First-principles data

RPBE ΔSCF on r2SCAN+rVV10 geometries gives a surface Co atom (bonded to H and 9 Co, and to Si of the adsorbate; 0.1 Å above the adsorbate-free surface's top heavy atom) beside the adsorbed product of the step SiH2Cl* → SiH2* + Cl* (earlier: SiH2Cl2 dissociates at its bond to Cl) on pristine Co(0001) (θ = 1.19 nm⁻²) (remark: its lab check passed, but had no case like this; its calibration, in a metal, may not carry over; the product may have lower forms; about the mean of a spin-split line) a Co 2p3/2 core-level binding energy relative to E_F (calibrated against one experimental peak) of 778.29 eV.